Simulation summary

With WC, we obtain for SrCa3Ge2O8 in Amm2 a theoretical band gap of 2.97 eV.
With rVV10, we obtain for a neutral H interstitial in Hf2TiSnS8 in P3m1 (36-atom cell) a theoretical widest gap near the Fermi level of 0.331 eV and a theoretical gap between filled and empty levels of 0.000 eV.
Calculations on In7NiSe8 in P3m1 (dopants on nearby sites) with HISS yield a theoretical gap between filled and empty levels of 1.250 eV, a net spin moment of the cell of 4 μB and a largest spin moment on one atom of 1.609 μB.
With r2SCAN meta-GGA, we obtain for ZrTi2V2N5 (001) in I4/mmm (10.6 Å thick film) a work function of 2.96 eV.
With r2SCAN meta-GGA, we obtain for a nickel substitutional on copper (Ni(Cu)) in MgCu2In in P6_3/mmc (1 out of 12) a density of states within about 0.4 eV of the Fermi level of 0.296 states/eV per atom.
Calculations on Pt5Ni (10-10) in P-62m (16.3 Å thick film) with r2SCAN meta-GGA (remark: doubtful) yield a work function of 5.22 eV.
With optB88-vdW, we obtain for Sr3SeTe2 (001) in Immm (6.9 Å thick film) (remark: doubtful: it includes the strain energy of another functional's geometry) a surface energy of 0.80 J/m2.
Calculations on Mg substituting for In (site 3 of 4) in In3AsSb2 in P-4m2 (1 in 12) with GGA-PBEsol yield a substitution energy of -0.03 eV.
Calculations on InGaSeTe in P3m1 with PBEsol+D3 (remark: doubtful: it includes the strain energy of another functional's geometry) yield a formation energy of -0.36 eV/atom.
With GGA-PBEsol, we obtain for a neutral vacant palladium site (Va(Pd)) (site 3 of 4) in Ti2NbPd9 in P4/mmm (48-atom supercell) a density of states within about 0.4 eV of the Fermi level of 1.078 states/eV per atom.
Calculations on Sr2CaIn2As4 in C2/m with HSE06 hybrid DFT (remark: doubtful: it includes the strain energy of another functional's geometry) yield a formation energy of -0.91 eV/atom.
With GGA-PBEsol, we obtain for the (110) surface of YSc2In2N5 in I4/mmm (9.3 Å film) a surface energy of 0.96 J/m2.
Calculations on Ti2Pd2InBi (110) in I-42d (8.8 Å thick film) with GGA-PBEsol yield a theoretical band gap of 0.00 eV.
With PET-OMat-S (machine-learned potential), we obtain for Sc3Hf2ZrRu3Ir3 in Imm2 a formation energy of -0.89 eV/atom.
Calculations on a magnesium substitutional on nickel (Mg(Ni)) in Ni3In in P6_3/mmc (1 out of 18) with HSE06 hybrid DFT (remark: doubtful: it includes the strain energy of another functional's geometry) yield a substitution energy of -0.08 eV.
Calculations on Co6Pd (100) in I4/mmm (3.8 Å thick film) with PBEsol+DMFT yield a largest lasting moment of a d shell in the paramagnet of 1.615 μB, a largest instantaneous moment of a d shell of 1.873 μB and a mass enhancement of the quasiparticles of 4.341.
With GW (G0W0@HSE06), we obtain for a selenium substitutional on tin (Se(Sn)) in SnS2 in I4_1/amd (1 out of 8) a theoretical widest gap near the Fermi level of 1.894 eV and a theoretical gap between filled and empty levels of 1.894 eV. Measurements on undoped SnS2 (hexagonal, P-3m1) find a band gap of 2.22 eV (300 K).
With GGA-PBEsol, we obtain for a silicon substitutional on antimony (Si(Sb)) (site 2 of 4) in Fe3ZnSb8 in P2/m (1 out of 16) a lattice constant a of 5.748 Å, a lattice constant b of 3.251 Å, a lattice constant c of 12.98 Å, a mean distance from the doped site to its 3 nearest neighbours of 2.375 Å and a change in volume per atom of -2.002 %.
With GGA-PBEsol, we obtain for the (11-20) surface of Nb2CN in P-6m2 (7.5 Å film) a work function of 4.07 eV.
With r2SCAN meta-GGA, we obtain for Os2B3 (10-10) in P6_3/mmc (5.1 Å thick film) a mean distance to the nearest neighbour of 1.995 Å, a distance between the film's outermost nuclei of 3.229 Å and a shortest distance between two atoms of 1.774 Å.
Calculations on TiIrO4 (010) in Pmn2_1 (9.1 Å thick film) with OFR2 (remark: doubtful: the average over energy may be far from the value at the Fermi level itself, and can even change the other way) yield a density of states within about 0.2 eV of the Fermi level of 0.412 states/eV per atom.
With revPBE0, we obtain for a tungsten substitutional on magnesium (W(Mg)) in chalcopyrite MgGeP2 (12.5% W doping) (remark: doubtful) a theoretical widest gap near the Fermi level of 1.486 eV. Experiment gives undoped MgGeP2 (sphalerite, F-43m) a band gap of 2.0 eV.
With HSE06 hybrid DFT, we obtain for K3NbO2Se2 in Fmm2 a theoretical band gap of 3.78 eV.
Calculations on Ba2MoW5Se6 in Pm with GGA-PBEsol (remark: doubtful) yield a density of states within about 0.4 eV of the Fermi level of 0.382 states/eV per atom.
Calculations on neutral oxygen at an interstitial site (O(i)) in MgZn2S3 in Cmc2_1 (48-atom supercell) with r2SCAN meta-GGA yield a largest shift of a host atom of 0.556 Å.
Calculations on Y4AgZn in P4/mmm with GGA-PBEsol yield a volume of 25.5 Å³/atom.
With SOGGA, we obtain for a thin (100)-oriented layer of CaPtAl (thickness ~7 Å, Si replacing the outermost Al atoms) a work function of 4.05 eV.
With r2SCAN meta-GGA, we obtain for La4GeAs2 in I-42d a lattice constant a of 9.285 Å and a lattice constant c of 9.272 Å.
With DFT-LDA, we obtain for a vanadium substitutional on niobium in NbPd2Al3 in P4/mmm (1 out of 4) a density of states within about 0.4 eV of the Fermi level of 0.400 states/eV per atom.
With SOGGA, we obtain for SrCd2 in Imma a theoretical band gap of 0.00 eV.
With r2SCAN meta-GGA, we obtain for a tin substitutional on phosphorus (Sn(P)) in RbPS3 in Immm (1 out of 8) a substitution energy of 1.46 eV.
With r2SCAN meta-GGA, we obtain for ZrV7C4S4 in Cmc2_1 (dopants far apart) a shortest distance between the two Zr atoms of 5.719 Å.